formula & space group & theory & bulk modulus K [GPa] \\
\hline
InAlGa2TeSe3 & Cm & HSE06+D3(BJ) & 33 \\
La2Pd2PBiO2 & P4mm & DFT (PBEsol) & 80 \\
FrZnI3 & P6_3/mmc & PET-MAD-S 1.6+D3(BJ) (machine-learned potential) & 17 \\
CoNi3Al8 & Pm-3m & hybrid DFT (HSE06) & 122 \\
Sr4N2Se & Cmcm & PET-OMat-S (machine-learned potential) & 48 \\
NbCuCo4 & F-43m & PET-OMat-S (machine-learned potential) & 184 \\
WCoAl5 & P4/mmm & hybrid DFT (HSE06) & 147 \\
Ru3RhAu4 & C222 & DFT (PBEsol) & 247 \\